Sr₃Pt₄Ge₂ [C2/m]; r²SCAN+D3(BJ); formation energy: -0.89 eV per atom
Mg₂Cd₂Te₃S [Cm]; HSE06 (remark: doubtful: it includes the strain energy of another functional's geometry); formation energy: -0.87 eV per atom
Fe₅Al₆ [Immm]; r²SCAN (remark: doubtful: it includes the strain energy of another functional's geometry); formation energy: -0.16 eV per atom
ScSn₃ [P6₃/mmc]; LDA (remark: doubtful: it includes the strain energy of another functional's geometry); formation energy: -0.32 eV per atom
Mg₄ZnCd₃Te₈ [C2]; PET-OMat-S+D3(BJ) (machine-learned potential); formation energy: -0.58 eV per atom
RbBe₂F₅ [C2]; r²SCAN; formation energy: -3.44 eV per atom
LaY₅As₆ [C2/m]; HSE06 (remark: doubtful: it includes the strain energy of another functional's geometry); formation energy: -1.81 eV per atom
ZnSiO3 [Pnma]; LDA (remark: doubtful: it includes the strain energy of another functional's geometry); formation energy: -2.45 eV per atom; vs experimental value: ZnSiO3 (orthorhombic, Pbca): formation enthalpy -1232 kJ/mol
CoCuAl₂ [Cmme]; WC; formation energy: -0.41 eV per atom
LaPtAs [I4₁md]; TM (remark: doubtful: it includes the strain energy of another functional's geometry); formation energy: -1.28 eV per atom
TiMnO₄ [P2/c]; r²SCAN (remark: not the ground state); formation energy: -2.64 eV per atom
K₄SrCd₃Bi₄ [I4̄2m]; r²SCAN; formation energy: -0.54 eV per atom
Ti₅Ni₃ [P4/mmm]; SevenNet-0 (machine-learned potential); formation energy: -0.36 eV per atom
Ca₂Ga₆SiGe [Amm2]; AM05 (remark: doubtful: it includes the strain energy of another functional's geometry); formation energy: -0.32 eV per atom
ScZnIn [P-62m]; GGA-PBEsol; formation energy: -0.38 eV per atom
SnGeS₂SeTe [P1]; LDA (remark: doubtful: it includes the strain energy of another functional's geometry); formation energy: -0.24 eV per atom
Y₆Rh₂Al₅InGe₄ [Amm2]; PET-OMAD-S (machine-learned potential); formation energy: -0.89 eV per atom
CoAg₂Cu [P3m1]; WC (remark: doubtful: it includes the strain energy of another functional's geometry); formation energy: 0.23 eV per atom
In2AlGa5P6Sb2 [Pm]; PET-OMAD-S (machine-learned potential); formation energy: -0.23 eV per atom
CuFeCoGe₂ [Pmma]; LDA (remark: doubtful: it includes the strain energy of another functional's geometry); formation energy: -0.23 eV per atom
Hf₃TaS₂TeSe₅ [Pm]; HSE06+D3(BJ); formation energy: -1.35 eV per atom
IrBiS [Pca2₁]; GGA-PBEsol; formation energy: -0.30 eV per atom
NbAu₂ [Cmcm]; r²SCAN; formation energy: -0.12 eV per atom
SrCaGe2N2 [P21/m]; GGA-PBEsol; formation energy: -0.70 eV per atom
Ba₄ZnCuH₁₂ [Cmmm]; r²SCAN; formation energy: -0.42 eV per atom
Cd₃Hg₂STe₄ [R3m]; GGA-PBEsol; formation energy: -0.30 eV per atom
CaLa2Ag6 [P6/mmm]; mBEEF (remark: doubtful: it includes the strain energy of another functional's geometry); formation energy: -0.35 eV per atom
Hf₂TiPd₂Ni₂As₄ [Pm]; r²SCAN; formation energy: -0.83 eV per atom
molybdenum digermanide [P6₂22]; HSE06 (remark: doubtful: it includes the strain energy of another functional's geometry); formation energy: -0.13 eV per atom
La2CuSi2 [C2/m]; GGA-PBEsol; formation energy: -0.68 eV per atom
ordered Ta₀.₅Nb₀.₅ [R3̄m]; HSE06; formation energy: 0.06 eV per atom
BaSrCd₂Cr₄O₁₆ [P4̄m2]; r²SCAN+rVV10; formation energy: -2.08 eV per atom